monoclinic ZrO₂, point defect Rh_Zr, charge -2, spin 1/2, about C1 symmetry, nucleus: Rh with 5 O at 2.02 to 2.19 Å, part of the defect and with the most spin by DD-PBE0 on HSE06 geometries (remark: transition-metal guests' couplings missed their lab check; this charge is never the stable one; the orbital term is left out, and may be large) => isotropic ¹⁰³Rh hyperfine coupling a 43.3 MHz, axial ¹⁰³Rh hyperfine coupling b (A∥ = a + 2b) -23.2 MHz